NaHgAs (P4/nmm) / SevenNet-0 (machine-learned potential) (remark: doubtful: it relaxed to a cell whose proportions differ from the given one's by over 8%) / ΔEf -0.2 eV atom⁻¹
Ti8Al2C3N3 (P3m1) / PBEsol (remark: doubtful: it includes the strain energy of another functional's geometry) / ΔEf -1.4 eV atom⁻¹
C15 SrPd2 / RPBE / ΔEf -0.7 eV atom⁻¹
TaVC2 (P4/mmm) / PBE / ΔEf -0.5 eV atom⁻¹
NaAuSe (P4/nmm) / PET-MAD-S 1.6+D3(BJ) (machine-learned potential) / ΔEf -0.4 eV atom⁻¹
Co3PtSi4 (R3) / PBEsol / ΔEf -0.6 eV atom⁻¹
ordered Al0.5In0.5As (P-3m1) / SevenNet-0 (machine-learned potential) (remark: doubtful: it includes the strain energy of another functional's geometry) / ΔEf 0.0 eV atom⁻¹
Li7Er2V3 (P2/m) / PBE / ΔEf 0.4 eV atom⁻¹
MgTeO4 (Cmcm) / MACE-MPA-0 (machine-learned potential) / ΔEf -1.6 eV atom⁻¹
LiAgH2 (Pmn21) / PBE / ΔEf -0.1 eV atom⁻¹
ordered WS1.5Se0.5 (P-6m2), P-6m2 order with 20% unlike pairs / MACE-MPA-0+D3(BJ) (machine-learned potential) / ΔEf -0.9 eV atom⁻¹
ScInAlN3 (P3m1) / SCAN (remark: doubtful: it includes the strain energy of another functional's geometry) / ΔEf -1.1 eV atom⁻¹
B19 TiAu martensite / LAK (remark: doubtful: it includes the strain energy of another functional's geometry) / ΔEf -0.4 eV atom⁻¹
ordered In0.5Ga0.5S (P3m1) / LDA (remark: doubtful: it includes the strain energy of another functional's geometry) / ΔEf -0.7 eV atom⁻¹
W2Ga3 (P4/m) / r²SCAN / ΔEf 0.3 eV atom⁻¹
Cd3BiNAs2 (P-6m2) / PET-OMat-S (machine-learned potential) / ΔEf 0.3 eV atom⁻¹